Calculated properties

With PBEsol, we obtain for tetragonal ZrO2 in P42/nmc with Al at 12.5% and Ti at 6.25% of the cation sites and O vacancies at 3.12% of the O sites for charge neutrality (fully relaxed, single Zr26Al4Ti2O62 SQS) (remark: the same calculation in r2SCAN+rVV10 missed its lab check; the tetragonal cell is distorted, and is tetragonal only on average) a tr(ε^S)/3 (static, relative) of 41.2, a lowest principal static κ at fixed strain of 21.7, an intermediate principal static dielectric constant (strain-clamped) of 41.6 and a highest principal static k value at fixed strain of 60.3.